Q: What does r2SCAN give for NaCaSb (space group P-62m)?
A: The E(ZrBeSi-type) − E(this structure) is 14 meV/atom.